MACE-MPA-0+D3(BJ) (machine-learned potential) gives LuGa2AlO6 (space group R3) a volume of 10.2 Å³/atom. PBEsol predicts that ordered Ge0.5Si0.5O2 (space group C222_1) has a hole effective mass mh* harmonically averaged over directions of 2.582 m₀.